{"formula": "RuRh3Be16Al4", "sg": "R3m, #160", "xc": "r2SCAN", "atomic volume [A^3/atom]": 9.4}
{"formula": "LaIrSi3", "sg": "I4mm, #107", "case": "(110) surface", "xc": "r2SCAN", "work function [eV]": 4.01}
{"formula": "Th10Sn3O26", "sg": "P2/c, #13", "case": "(010) surface", "xc": "r2SCAN", "surface energy [J/m²]": 1.78}
{"formula": "4H-indium antimonide", "sg": "P6_3mc, #186", "case": "(11-20) surface", "xc": "r2SCAN", "surface energy [J/m²]": 0.42}